Al3FeIr4 (P4/mmm, No. 123), neutral Ir-site vacancy, 32-atom cell
functional: DFT-HSE06
density of states within about 0.4 eV of the Fermi energy: 0.126 states/eV per atom
spin polarization near the Fermi level: 55.67 %
net magnetic moment of the simulation cell (spin only): 17.26 μB
maximum site-projected spin moment: 3.679 μB

SnGe4 (C2/m)
functional: DFT (LDA)
remark: doubtful
density of states within about 0.4 eV of the Fermi energy: 0.147 states/eV per atom

Bi2O9Si3 (P63/m, No. 176), substitutional Zn on the Bi site, 1 in 4
functional: DFT (LDA)
remark: doubtful: it includes the strain energy of another functional's geometry
energy of substitution: 2.37 eV

Ti3AlB4 (Pmmm), neutral Ti vacancy (12-fold site), 32-atom cell, from the pure elements
functional: DFT-PBEsol
formation energy: 5.70 eV

Ba4P2S (I41/amd, No. 141), neutral interstitial F, 28-atom cell, from the pure elements
functional: DFT-r2SCAN
formation energy: -4.08 eV

Cd5S8Sn3 (Pmm2, No. 25)
functional: PET-OMat-S (machine-learned potential)
Debye temperature ΘD from the average sound velocity: 233.3 K

Cs2Li4AsSb (Pmm2)
functional: DFT-r2SCAN
cell parameter a: 4.651 Å
lattice constant b: 7.315 Å
cell parameter along the c axis: 6.940 Å

CoRhTi4 (P4/mmm, No. 123), (110) slab, 8.5 Å film
functional: r2SCAN+rVV10
WF: 4.25 eV

As2CoLaNi (I-4m2, No. 119), (100) slab, 8.1 Å film
functional: DFT-r2SCAN
remark: doubtful: it includes the strain energy of another functional's geometry
surface energy σ: 1.08 J/m²

YRh7 (Fm-3m), Cu substituting for Rh (next to 12 Rh), 1 in 28
functional: DFT-r2SCAN
density of states within about 0.4 eV of the Fermi energy: 0.983 states/eV per atom

Ag2Pt (P2/m, No. 10), (100) slab, 6.9 Å film
functional: DFT-HSE06
remark: doubtful: it includes the strain energy of another functional's geometry
surface energy σ: 0.96 J/m²

Cl6FeFr2Na (Fm-3m, No. 225), neutral Fe interstitial, 30-atom cell
functional: B3LYP
computed highest occupied to lowest unoccupied eigenvalue gap: 0.000 eV
net magnetic moment of the simulation cell (spin only): 17 μB
maximum site-projected spin moment: 3.906 μB

GeSeSnTe (Pm, No. 6)
functional: DFT (LDA)
cell volume per atom: 25.3 Å³/atom

CdS4Zn3 (Pmn21, No. 31), (100) slab, 9.6 Å film
functional: PET-MAD-S 1.6 (machine-learned potential)
surface energy σ: 0.47 J/m²

SbY2 (I4/mmm, No. 139), (100) slab, 6.6 Å film
functional: r2SCAN+D3(BJ)-ATM+SOC
density of states within about 0.2 eV of the Fermi energy: 1.150 states/eV per atom

LiPdH (P4/mmm), (110) surface, 9.7 Å film
functional: DFT-r2SCAN
slab thickness between the outermost nuclei: 8.323 Å
minimum nearest-neighbour distance: 1.812 Å